[HSEsol] Hf3S4Te2 (No. 156): density of states within about 0.4 eV of the Fermi level = 0.153 states/eV per atom
[PBEsol+D3(BJ)] CaAg6Ga4 (No. 187): density of states within about 0.4 eV of the Fermi level = 0.350 states/eV per atom
[HSE] TiPt4Ni3Si8 (No. 6), Pt-site Au (AuPt) (site 2 of 4), 1 in every 8 substituted: density of states within about 0.4 eV of the Fermi level = 0.289 states/eV per atom
[DFT-LDA] SnSi8C (No. 8): density of states within about 0.4 eV of the Fermi level = 0.137 states/eV per atom
[r²SCAN] ε-TiO, Ti-site Ge (GeTi) (6-fold site), 1 in every 18 substituted: density of states within about 0.4 eV of the Fermi level = 0.176 states/eV per atom
[r2SCAN+SOC] Sc6ZrS8 (No. 225): density of states within about 0.4 eV of the Fermi level = 0.487 states/eV per atom
[optPBE-vdW] Y2Pt3AlGe4 (P-4m2), Pb substituting for Ge (site 3 of 3), 1 in 16: density of states within about 0.4 eV of the Fermi level = 0.310 states/eV per atom
[mBEEF] TiIn3Al4N8 (P3m1): density of states within about 0.4 eV of the Fermi level = 0.141 states/eV per atom
[mBEEF] LaCu2As2 (Fmmm): density of states within about 0.4 eV of the Fermi level = 0.360 states/eV per atom
[HSE] Pt7Pd (Fm-3m), Al substituting for Pt (next to 12 Pt), 1 in 28: density of states within about 0.4 eV of the Fermi level = 1.004 states/eV per atom
[GGA-PBEsol] Hf5TiCN5 (No. 6), neutral C on the N site (CN) (site 4 of 5), 24-atom simulation cell: density of states within about 0.4 eV of the Fermi level = 0.291 states/eV per atom
[GGA-PBEsol] D022 VAl3 (I4/mmm), Sb substituting for Al (site 2 of 2), 1 in 27 (remark: doubtful: the average over energy may be far from the value at the Fermi level itself, and can even change the other way): density of states within about 0.4 eV of the Fermi level = 0.468 states/eV per atom
[r2SCAN-L] Au5In3 (No. 63): density of states within about 0.4 eV of the Fermi level = 0.324 states/eV per atom
[r²SCAN] TaSn2S2Se4 (No. 156): density of states within about 0.4 eV of the Fermi level = 0.239 states/eV per atom
[HISS] MgSc3Ni2 (P4/mmm), Ca substituting for Mg, 25% Ca: density of states within about 0.4 eV of the Fermi level = 0.516 states/eV per atom
[HSE] L12 TiPt3, Pt-site Al (AlPt), 1 in every 24 substituted: density of states within about 0.4 eV of the Fermi level = 0.534 states/eV per atom
[r2SCAN+SOC] BaYIn2 (No. 123), neutral Ba vacancy (VBa), 32-atom simulation cell: density of states within about 0.4 eV of the Fermi level = 0.600 states/eV per atom
[r²SCAN] MoPd6Zn (No. 123), Mo-site Nb (NbMo), 1 in every 4 substituted: density of states within about 0.4 eV of the Fermi level = 0.523 states/eV per atom
[HSE03] HfCu8In3 (No. 1), neutral In on the Cu site (InCu) (site 2 of 4), 36-atom simulation cell: density of states within about 0.4 eV of the Fermi level = 0.275 states/eV per atom
[rev-vdW-DF2] Mo2AlC (No. 160): density of states within about 0.4 eV of the Fermi level = 0.593 states/eV per atom
[GGA-PBEsol] Cr2InS4 (No. 141), Cr-site Cu (CuCr), 1 in every 8 substituted: density of states within about 0.4 eV of the Fermi level = 0.402 states/eV per atom, spin polarisation near the Fermi level = -3.55 %, net spin moment of the cell = 20.14 μB, largest spin moment on one atom = 2.740 μB
[rev-vdW-DF2] Hf3Ti7Ga3Sb3 (No. 189), neutral Ga on the Sb site (GaSb), 32-atom simulation cell: density of states within about 0.4 eV of the Fermi level = 0.790 states/eV per atom
[r²SCAN] NbV4B6 (No. 65), vanadium-site Fe (Fe_V) (site 2 of 2), 1 in every 16 substituted: density of states within about 0.4 eV of the Fermi level = 0.339 states/eV per atom, spin polarisation near the Fermi level = -0.38 %, net spin moment of the cell = 2.966 μB, largest spin moment on one atom = 2.399 μB
[GGA-PBEsol] Cu2ZnO4 (No. 160), neutral Cu vacancy (VCu) (6-fold site), 28-atom simulation cell: density of states within about 0.4 eV of the Fermi level = 0.822 states/eV per atom